mBEEF gives NaCd2InS4 (I-42m, #121) an onset of strong absorption (10 per μm) of 3.423 eV, a reflectance at 589 nm of 16.14 %, a refractive index at 589 nm of 2.343, an extinction coefficient at 589 nm of 0.001, a refractive index at 193 nm of 2.261 and an extinction coefficient at 193 nm of 1.401.

WC gives a (110)-oriented chalcopyrite AgInSe2 surface (I-42d, #122) (slab thickness = 10.7 Å) (remark: doubtful: it includes the strain energy of another functional's geometry) a surface energy of 0.32 J/m2.

HSE06 gives N substituting for C (site 1 of 3) in Zr6C5O (C2/m) (1 in 20) a substitution energy of -1.76 eV.

PBEsol predicts that Pd2Ni6N (Fm-3m, #225) has a formation energy of 0.01 eV/atom.

r²SCAN predicts that a (10-11)-oriented CaAg2S2 surface (P-3m1, #164) (slab thickness = 9.5 Å) has an electron affinity of 3.39 eV.

r2SCAN+SOC gives a neutral Sc-on-Ir antisite (site 1 of 3) in Sr2ScIr4Ge3 (P-4m2, #115) (30-atom simulation cell) a density of states within about 0.4 eV of the Fermi level of 0.475 states/eV per atom.

PBEsol gives 8H-ZnS a calculated widest gap near the Fermi level of 2.102 eV and a calculated gap between filled and empty levels of 2.102 eV. Experiment gives it a band gap of 3.83 eV (8H).

MS-B86bl gives Ag on the Cd site in monoclinic H2CdO2 (1/6 substitution) (remark: doubtful: it includes the strain energy of another functional's geometry) a substitution energy of 2.61 eV.

HSE06 predicts that La8Sb3As2S3 (C2/m, #12) has a formation energy of -1.87 eV/atom.

MACE-MPA-0 (machine-learned potential) predicts that LaRh4Hg (F-43m, #216) has a bulk modulus of 128 GPa.

PET-OMat-S (machine-learned potential) gives V substituting for Ga in rock-salt GaN (Fm-3m) (1 in 16) a substitution energy of -0.80 eV.

HSE06 predicts that PrZnSbO (P4/nmm, #129) has a largest spin moment on one atom of 1.888 μB.

HISS predicts that the (010) surface of CoNi2Te2 (Ibam) (10.4 Å film) has a calculated band gap of 0.00 eV.

PBEsol gives VFe5S8 (Pm) a density of states within about 0.4 eV of the Fermi level of 0.729 states/eV per atom.

r²SCAN gives a (100)-oriented Bi2CuO4 surface (I4/mmm, #139) (slab thickness = 5.9 Å) a surface energy of 0.84 J/m2.

B3LYP+SOC predicts that Mg2Zn4SSe5 (P3m1, #156) has a calculated widest gap near the Fermi level of 2.819 eV and a calculated gap between filled and empty levels of 2.819 eV.

PET-MAD-S 1.6 (machine-learned potential) gives a (100)-oriented CsRbH2Cl4 surface (I422, #97) (slab thickness = 14.3 Å) a surface energy of 0.12 J/m2.

r2SCAN+D3(BJ)-ATM predicts that a neutral Zn vacancy (site 1 of 2) in CdSnZn2O4 (Pm, #6) (32-atom supercell, referenced to the pure elements) (remark: doubtful: a label or description may not fit the structure that was computed) has a formation energy of 3.89 eV.

LDA predicts that Ga4B4P5TeSb2 (P1, #1) (distant dopant pair) (remark: doubtful: it includes the strain energy of another functional's geometry) has an interaction energy of the pair (negative for attraction) of 0.087 eV.

HSE06 predicts that the (110) surface of MgSc2Ni (P4/mmm) (6.8 Å film) has a work function of 3.37 eV.

WC gives the (0001) surface of La4Zn2In (R-3m) (8.4 Å film) (remark: doubtful: it includes the strain energy of another functional's geometry) a surface energy of 0.93 J/m2.

r2SCAN+rVV10 predicts that Ca2Mn2VO8 (C2) has a magnetic moment of 0.54 μB/atom.

rVV10 predicts that Sb on the Ta site (site 2 of 2) in Ta3CrSe8 (P-6m2, #187) (1/9 substitution) (remark: not the ground state; doubtful) has a net spin moment of the cell of 7.859 μB.

PET-OMat-S (machine-learned potential) predicts that CoCuSn6 (R-3) has an elastic constant C44 of 20.08 GPa, a Poisson's ratio (Hill average) of 0.390, a longitudinal speed of sound in a polycrystal of 3.208 km/s, a transverse speed of sound in a polycrystal of 1.361 km/s and an elastic Debye temperature of 159.8 K.